Calculated properties

crystal, functional, remark, log₁₀ of the desorption rate coefficient in s⁻¹ at 200 °C, log₁₀ of the desorption rate coefficient in s⁻¹ at 300 °C, log₁₀ of the desorption rate coefficient in s⁻¹ at 400 °C
Ir(111) with adsorbed NH3, detailed balance with unit sticking on r²SCAN+rVV10//rev-vdW-DF2, the same calculation in rev-vdW-DF2 missed its lab check on binding energies, 1.0, 3.4, 5.2
N2 adsorbed on Si-terminated tetragonal WSi2(112), detailed balance with unit sticking on r²SCAN+rVV10//rev-vdW-DF2, the same calculation in rev-vdW-DF2 missed its lab check on binding energies, 12.1, 12.1, 12.2
SiH3I adsorbed on the (131) surface of C54-phase TiSi2 with mixed Si/Ti termination (lattice parameters a < b < c), detailed balance with unit sticking on r²SCAN+rVV10//rev-vdW-DF2, "the same calculation in rev-vdW-DF2 missed its lab check on binding energies; some starts fell apart, so it may be short-lived", -1.9, 1.3, 3.5
HN(CH3)2 on Si-terminated HfSi(210) (b < c < a setting), detailed balance with unit sticking on rev-vdW-DF2, this method missed its lab check on binding energies, 1.4, 4.0, 5.8
Cu(111) with adsorbed CF4, detailed balance with unit sticking on rev-vdW-DF2, this method missed its lab check on binding energies, 13.6, 13.7, 13.7
W(110) with adsorbed CH2NH, detailed balance with unit sticking on rev-vdW-DF2, this method missed its lab check on binding energies, -12.0, -6.9, -3.3
PH3 on a tetragonal MoSi2(110) surface terminated by both Mo and Si atoms, detailed balance with unit sticking on r²SCAN+rVV10//rev-vdW-DF2, the same calculation in rev-vdW-DF2 missed its lab check on binding energies, -0.8, 2.0, 3.9
CH3OH adspecies on the Si termination of CoSi2(111), detailed balance with unit sticking on optB88-vdW//rev-vdW-DF2, the same calculation in rev-vdW-DF2 missed its lab check on binding energies, 10.8, 11.6, 12.2
HCl adspecies on the Al termination of Al3Ti(110), detailed balance with unit sticking on optB88-vdW//rev-vdW-DF2, the same calculation in rev-vdW-DF2 missed its lab check on binding energies, 11.0, 11.4, 11.7
Ru(10-11) with adsorbed CH3CHCH2, detailed balance with unit sticking on optB88-vdW//rev-vdW-DF2, the same calculation in rev-vdW-DF2 missed its lab check on binding energies, 1.3, 4.1, 6.1
Si2Cl6(ads) on CoSi(100) with Co/Si termination, detailed balance with unit sticking on optB88-vdW//rev-vdW-DF2, "the same calculation in rev-vdW-DF2 missed its lab check on binding energies; some starts fell apart, so it may be short-lived", -0.4, 2.7, 4.8
CH3C(CH2)CH3 adspecies on the Si termination of TaSi2(10-12), detailed balance with unit sticking on optB88-vdW//rev-vdW-DF2, the same calculation in rev-vdW-DF2 missed its lab check on binding energies, 8.8, 10.4, 11.5
MoO2F adsorbed on Mo(110), detailed balance with unit sticking on rev-vdW-DF2, this method missed its lab check on binding energies, -37.8, -28.0, -21.2
HI(ads) on CoAl(110) with Al/Co termination, detailed balance with unit sticking on optB88-vdW//rev-vdW-DF2, the same calculation in rev-vdW-DF2 missed its lab check on binding energies, 8.6, 9.6, 10.3
Rh(211) with adsorbed CFCOH, detailed balance with unit sticking on rev-vdW-DF2, this method missed its lab check on binding energies, -30.7, -22.1, -16.1
RuO4 adsorbed on Ru/Si-terminated CsCl-type RuSi(110), detailed balance with unit sticking on optB88-vdW//rev-vdW-DF2, the same calculation in rev-vdW-DF2 missed its lab check on binding energies, -37.9, -28.3, -21.6
adsorbed cyclo[C(CH2CH3)(SiCl3)CHCHCHCH] on the Ni-terminated δ-Ni2Si(100) surface (axes b < a < c), detailed balance with unit sticking on rev-vdW-DF2, this method missed its lab check on binding energies, -1.7, 2.0, 4.5
CH3NH2(ads) on RhAl(110) with Al/Rh termination, detailed balance with unit sticking on optB88-vdW//rev-vdW-DF2, the same calculation in rev-vdW-DF2 missed its lab check on binding energies, 5.6, 7.4, 8.7
Mo(PF3)6 adsorbed on the Mo/N-terminated (001) surface of β-Mo2N, detailed balance with unit sticking on r²SCAN+rVV10//rev-vdW-DF2, the same calculation in rev-vdW-DF2 missed its lab check on binding energies, 9.1, 10.5, 11.6
NiCp(NO) adsorbed on Ni/Si-terminated NiSi(010) (axes b < a < c), detailed balance with unit sticking on RPBE//rev-vdW-DF2, the same calculation in rev-vdW-DF2 missed its lab check on binding energies, 3.8, 6.1, 7.8
SiH3Cl adsorbed on Si-terminated MnP-type RhSi(011) (axes b < a < c), detailed balance with unit sticking on rev-vdW-DF2, "this method missed its lab check on binding energies; some starts fell apart, so it may be short-lived", 9.8, 10.8, 11.5
MoO2I adspecies on the Si termination of Mo3Si(110), detailed balance with unit sticking on r²SCAN+rVV10//rev-vdW-DF2, the same calculation in rev-vdW-DF2 missed its lab check on binding energies, -32.3, -23.3, -17.1
Al(CH3CH(CH2)CH3)F2 adsorbed on Al-terminated Al3Ta(110), detailed balance with unit sticking on rev-vdW-DF2, this method missed its lab check on binding energies, -5.2, -1.1, 1.7
AlF adsorbed on Al-terminated γ-TiAl(110), detailed balance with unit sticking on r²SCAN+rVV10//rev-vdW-DF2, the same calculation in rev-vdW-DF2 missed its lab check on binding energies; the slab's lower magnetic state isn't used, -11.6, -6.9, -3.7